Simulation summary

According to PET-OMat-S (machine-learned potential), Ge5Si (space group P3m1) (+1.6% uniaxial strain along [0001], other dimensions held) has a strain energy of 2.418 meV/atom and a tension-positive uniaxial stress of 2.072 GPa.

According to EAM (force field), Cu4 Ti3 (space group I4/mmm) (biaxially strained by +1% in the (001) plane) has a strain energy of 0.572 meV/atom and an average in-plane stress (σxx + σyy)/2 (tensile > 0) of 0.731 GPa.

At the DFT-r2SCAN level, Pb6 S1 Se5 (space group C2/m) (biaxially strained by +1% in the (100) plane) shows a strain energy of 1.320 meV/atom and an average in-plane stress (σxx + σyy)/2 (tensile > 0) of 0.730 GPa.

According to HSEsol, In2NP (space group P3m1) (+0.75% biaxial strain in the (0001) plane) has a strain energy of 1.235 meV/atom and an average in-plane stress (σxx + σyy)/2 (tensile > 0) of 1.319 GPa.

According to DFT-PBEsol, ordered In0.5Al0.5P (space group P-4m2) (biaxially strained by +1.5% in the (110) plane) has a strain energy of 3.251 meV/atom and an average in-plane stress (σxx + σyy)/2 (tensile > 0) of 1.506 GPa.

At the DFT-r2SCAN level, diamond (carbon) (-1.2% strain applied along the [111] axis) shows a strain energy of 3.353 meV/atom and a tension-positive uniaxial stress of -15.31 GPa.

At the optB88-vdW level, B1 indium arsenide (-4.5% strain applied along the [110] axis) (remark: doubtful) shows a strain energy of 10.08 meV/atom.

According to PET-OMAD-S (machine-learned potential), orthorhombic WSnO4 (+2.25% (100) biaxial strain, out-of-plane dimension fixed) has a strain energy of 7.385 meV/atom and an average in-plane stress (σxx + σyy)/2 (tensile > 0) of 3.734 GPa.

At the PET-OMAD-S (machine-learned potential) level, chalcopyrite-type zinc tin antimonide (+3.6% (001) biaxial strain, out-of-plane dimension fixed) shows a strain energy of 23.00 meV/atom and an average in-plane stress (σxx + σyy)/2 (tensile > 0) of 3.029 GPa.

At the GAM level, Al3 In1 N6 Sc2 (space group P-3m1) (+1.6% (0001) biaxial strain, out-of-plane dimension fixed) shows a strain energy of 7.498 meV/atom and an average in-plane stress (σxx + σyy)/2 (tensile > 0) of 7.676 GPa.

According to DFT-r2SCAN, zinc-blende cadmium selenide (space group F-43m) (biaxially strained by -1.2% in the (110) plane) has a strain energy of 2.220 meV/atom and an average in-plane stress (σxx + σyy)/2 (tensile > 0) of -0.907 GPa.

At the PET-MAD-S 1.6 (machine-learned potential) level, zinc selenide (biaxially strained by +2% in the (110) plane) shows a strain energy of 6.570 meV/atom and an average in-plane stress (σxx + σyy)/2 (tensile > 0) of 2.283 GPa.

According to PET-MAD-S 1.6 (machine-learned potential), Al1 Ga1 N3 Sc1 (space group P3m1) (biaxially strained by -0.75% in the (0001) plane) has a strain energy of 2.057 meV/atom and an average in-plane stress (σxx + σyy)/2 (tensile > 0) of -4.622 GPa.

According to DFT-r2SCAN, Cd1 S1 Se1 Zn1 (space group Cm) (biaxially strained by +0.5% in the (001) plane) has a strain energy of 0.317 meV/atom and an average in-plane stress (σxx + σyy)/2 (tensile > 0) of 0.419 GPa.

According to SevenNet-0 (machine-learned potential), Cs4 Cu1 O2 Rb1 Te1 (space group P4/mmm) (shear strain of +3.38% between the [110] and [001] directions) has a strain energy of 0.459 meV/atom and a shear stress σs of 0.142 GPa.

According to CHGNet 0.3.0 (machine-learned potential), ordered Sn0.125Ge0.125Si0.75 (space group Pm) (shear strain of +1.5% between the [100] and [001] directions) has a strain energy of 0.154 meV/atom and a shear stress σs of 0.155 GPa.

According to r2SCAN+D3(BJ)-ATM+SOC, monoclinic Ba2BiSbO6 (+1% strain applied along the [100] axis) has a strain energy of 0.818 meV/atom and a tension-positive uniaxial stress of 1.668 GPa.

At the vdW-DF-C09 level, Al1 Li2 Se4 Tl1 (space group I-4) (biaxially strained by -1% in the (001) plane) shows a strain energy of 0.497 meV/atom and an average in-plane stress (σxx + σyy)/2 (tensile > 0) of -0.319 GPa.

According to PET-OMat-S (machine-learned potential), Al3 Bi2 Ga1 Sb2 (space group Fmm2) (-3% strain applied along the [010] axis) has a strain energy of 6.413 meV/atom and a tension-positive uniaxial stress of -2.152 GPa.

At the DFT-r2SCAN level, O4 Sb1 Sc1 (space group Cmmm) (+0.8% strain applied along the [010] axis) shows a strain energy of 0.568 meV/atom and a tension-positive uniaxial stress of 2.306 GPa.

At the DFT-PBEsol level, quicklime (-3% strain applied along the [110] axis) shows a strain energy of 7.770 meV/atom and a tension-positive uniaxial stress of -6.143 GPa.

According to rVV10, S7 Se3 Sn3 Ti2 (space group P3m1) (-0.75% strain applied along the [11-20] axis) (remark: doubtful: the cells may differ in a second way, such as a distortion that only some of them made, so their differences needn't come from the stated change) has a strain energy of 0.350 meV/atom.

According to DFT-r2SCAN, tetragonal scheelite BiVO4 (space group I41/a) (+2% uniaxial strain along [001]) has a strain energy of 1.906 meV/atom and a tension-positive uniaxial stress of 2.378 GPa.

According to DFT-r2SCAN, α-ZnP2 (space group P43212) (-0.75% uniaxial strain along [001]) has a strain energy of 0.374 meV/atom and a tension-positive uniaxial stress of -0.814 GPa.

According to DFT-r2SCAN, Ge1 Mo1 N4 Na2 (space group I-4) (+1.6% [001] uniaxial strain, lateral dimensions fixed) has a strain energy of 1.147 meV/atom and a tension-positive uniaxial stress of 1.624 GPa.

At the DFT-r2SCAN level, rock-salt CaTe (space group Fm-3m) (+4.5% biaxial strain in the (110) plane) shows a strain energy of 30.43 meV/atom and an average in-plane stress (σxx + σyy)/2 (tensile > 0) of 3.169 GPa.

At the GFN1-xTB (tight binding) level, 2H-SiC (space group P63mc) (+1.5% biaxial strain in the (11-20) plane, other dimensions held) shows a strain energy of 7.855 meV/atom and an average in-plane stress (σxx + σyy)/2 (tensile > 0) of 7.216 GPa.

According to rev-vdW-DF2, γ-InSe (space group R3m) (-0.8% uniaxial strain along [11-20]) has a strain energy of 0.357 meV/atom and a tension-positive uniaxial stress of -0.426 GPa.

At the rVV10 level, Se2 Te1 (space group C2) (+1.6% strain applied along the [010] axis) (remark: doubtful: it relaxed to a cell whose proportions differ from the given one's by over 8%) shows a strain energy of 0.539 meV/atom and a tension-positive uniaxial stress of 0.338 GPa.

At the DFT (LDA) level, O4 Pb2 Sn1 (space group P1) (biaxially strained by +4.5% in the (001) plane) shows a strain energy of 23.68 meV/atom and an average in-plane stress (σxx + σyy)/2 (tensile > 0) of 4.859 GPa.

According to DFT-r2SCAN, MgZn4Se3Te2 (space group R3m) (+1% biaxial strain in the (0001) plane) has a strain energy of 1.689 meV/atom and an average in-plane stress (σxx + σyy)/2 (tensile > 0) of 1.026 GPa.

According to rev-vdW-DF2, aluminum monotelluride (space group R-3m) (biaxially strained by +0.75% in the (0001) plane) has a strain energy of 0.884 meV/atom and an average in-plane stress (σxx + σyy)/2 (tensile > 0) of 0.576 GPa.